DFT results

1. α-quartz SiO2 (space group P3221), F on O's site next to interstitial F, charge -1, spin 1/2, about C1 symmetry, nucleus: O with 2 Si at 1.59 to 1.69 Å, 3.95 Å from the atom with the most spin: HSE06 hybrid DFT (remark: this charge is never the stable one) net p spin on the atom (in its PAW sphere) 0.004 electrons
2. β-Ga2O3 (space group C2/m), N on O's site next to a vacancy of O, charge 0, spin 1/2, on the O site with 3 Ga at a mean 1.91 Å and the O site with 4 Ga at a mean 2.01 Å, about Cs symmetry, nucleus: O with 3 Ga at 1.84 to 1.96 Å, 3.52 Å from the atom with the most spin, mean of 2 alike: HSE06 hybrid DFT (remark: this charge is never the stable one) net p spin on the atom (in its PAW sphere) 0.007 electrons
3. ordered Hf0.5Zr0.5O2 (space group Pc), O vacancy, polar orthorhombic phase, Hf and Zr in alternate (001) planes, charge +1, spin 1/2, on the O site with 1 Hf and 2 Zr at a mean 2.11 Å, about C1 symmetry, nucleus: O with 2 Hf at 2.05 to 2.14 Å and 1 Zr at 2.13 Å, 3.21 Å from the atom with the most spin: HSE06 hybrid DFT net p spin on the atom (in its PAW sphere) 0.018 electrons
4. magnesium oxide (space group Fm-3m), Mg vacancy paired with H in an interstitial position, charge 0, spin 1/2, about C4v symmetry, nucleus: O with 6 Mg at 2.08 to 2.15 Å, 2.94 Å from the atom with the most spin, mean of 4 alike: HSE06 hybrid DFT (remark: HSE06, which gave the structure, may spread the hole too far) net p spin on the atom (in its PAW sphere) 0.025 electrons
5. wurtzite GaN (space group P63mc), O on N's site next to a vacancy of Ga, charge +1, spin 3/2, about Cs symmetry, nucleus: N with 3 Ga at 1.93 to 1.94 Å, with the most spin, mean of 3 alike: HSE06 hybrid DFT (remark: a state with opposed spins is lower; the ground state is unsure) net p spin on the atom (in its PAW sphere) 0.550 electrons
6. alpha-Al2O3 (space group R-3c), As on Al's site, charge -1, spin 1/2, about C3 symmetry, nucleus: O with 3 Al at 1.79 to 1.89 Å, 2.59 Å from the atom with the most spin, mean of 3 alike: HSE06 hybrid DFT net p spin on the atom (in its PAW sphere) 0.027 electrons
7. IGZO (space group P2/m), Si on the Ga site paired with a Zn-on-Ga antisite defect, Ga and Zn ordered in rows, charge +1, spin 1/2, about C1 symmetry, nucleus: O with 1 Ga at 1.94 Å and 2 Zn at 2.06 to 2.15 Å, with the most spin: HSE06 hybrid DFT net p spin on the atom (in its PAW sphere) 0.649 electrons
8. monoclinic zirconia (space group P2_1/c), O vacancy paired with an O vacancy, charge +1, spin 1/2, on the O site with 4 Zr at a mean 2.21 Å and the O site with 3 Zr at a mean 2.09 Å, about C1 symmetry, nucleus: O with 4 Zr at 2.12 to 2.34 Å, 4.43 Å from the atom with the most spin: HSE06 hybrid DFT net p spin on the atom (in its PAW sphere) 0.014 electrons
9. monoclinic hafnium oxide, N on the O site paired with Si on the Hf site, charge +2, spin 1/2, on the O site with 3 Hf at a mean 2.08 Å, about C1 symmetry, nucleus: O with 1 N at 1.36 Å and 2 Hf at 2.07 to 2.18 Å, 1.36 Å from the atom with the most spin: HSE06 hybrid DFT net p spin on the atom (in its PAW sphere) 0.130 electrons
10. disilicon dinitride oxide (space group Cmc2_1), B on the Si site paired with an O vacancy, charge 0, spin 1/2, about C1 symmetry, nucleus: N with 3 Si at 1.71 to 1.74 Å, 1.74 Å from the atom with the most spin: HSE06 hybrid DFT net p spin on the atom (in its PAW sphere) 0.040 electrons
11. anatase titanium dioxide (space group I4_1/amd), Fe on the Ti site, charge +1, spin 3/2, about D2d symmetry, nucleus: O with 1 Fe at 1.85 Å and 2 Ti at 1.98 Å, 1.85 Å from the atom with the most spin, mean of 2 alike: HSE06 hybrid DFT (remark: a lower, rearranged state exists) net p spin on the atom (in its PAW sphere) 0.004 electrons
12. beta-silicon nitride, Ti in an interstitial position, charge 0, spin 1, about Ci symmetry, nucleus: N with 3 Si at 1.73 Å, 3.31 Å from the atom with the most spin, mean of 2 alike: HSE06 hybrid DFT (remark: this charge is never the stable one) net p spin on the atom (in its PAW sphere) 0.006 electrons
13. 2H-aluminum nitride, N-on-Al antisite defect, charge -1, spin 1/2, about Cs symmetry, nucleus: N with 4 Al at 1.80 to 2.22 Å, 2.7 Å from the atom with the most spin: HSE06 hybrid DFT net p spin on the atom (in its PAW sphere) 0.017 electrons
14. tetragonal germanium dioxide, Ge vacancy, charge -3, spin 1/2, about C1 symmetry, nucleus: O with 2 Ge at 1.91 to 1.92 Å, with the most spin: HSE06 hybrid DFT net p spin on the atom (in its PAW sphere) 0.715 electrons
15. HfSiO4 (space group I41/amd), P on Si's site, charge 0, spin 1/2, about C2 symmetry, nucleus: O with 1 Si at 1.63 Å and 2 Hf at 2.12 to 2.26 Å, 3.31 Å from the atom with the most spin, mean of 2 alike: HSE06 hybrid DFT (remark: this charge is never the stable one) net p spin on the atom (in its PAW sphere) 0.003 electrons